DFT results

r²SCAN run on Pb₂TiHfO₆ (#99) finished: formation energy = -2.64 eV/atom
HSE run on SrZrF6 (Fm-3m) finished: formation energy = -4.03 eV/atom
GGA-PBEsol run on KRbI₂BrCl (#1) finished: formation energy = -1.37 eV/atom
MS1 run on B₄As₃P (#215) finished: formation energy = -0.21 eV/atom